First-principles data

[LAK on r2SCAN geometries] am-InGaZnO₄, O atom (bonded to 2 In, 1 Ga and 1 Zn; 2.58 Å from the defect) at an O vacancy (charge +2; the missing O was bonded to 2 Ga and 1 Zn; nearest metals Ga at 2.1 Å, Zn at 2.2 Å, Ga at 2.6 Å, Zn at 3.0 Å and In at 3.2 Å) (remark: such values missed their lab check; a learned potential made the glass): ¹⁷O C_Q = -2.86 MHz